Simulation summary

Calculations on Nb$_2$PtAl$_3$ (space group P6$_3$/mmc) (same cell size and shape as Nb$_2$NiAl$_3$) with LDA yield a D(E) averaged from about 0.4 eV below to about 0.4 eV above E$_F$ of 0.367 states/eV per atom.